First-principles data

Zr₂FeIr₉ (space group P4/mmm, no. 123) / DFT (r2SCAN) / Zr 4d PDOS at EF (states/eV/Zr atom) 0.26 / Fe 3d PDOS at EF (states/eV/Fe atom) 0.35 / Ir 5d PDOS at EF (states/eV/Ir atom) 0.69
HfZr₃Bi₂ (space group Cmmm, no. 65) / DFT (r2SCAN) / Hf 5d PDOS at EF (states/eV/Hf atom) 1.08 / Zr 4d PDOS at EF (states/eV/Zr atom) 0.84 / Bi 6s PDOS at EF (states/eV/Bi atom) 0.021 / Bi 6p PDOS at EF (states/eV/Bi atom) 0.11